Simulation summary

With vdW-DF-cx, we obtain for a substitutional vanadium impurity at the Ti site in HfTiS4 in P3m1, No. 156 (1-in-4 replacement) a calculated energy of the lowest unoccupied state relative to the highest occupied state of 0.000 eV.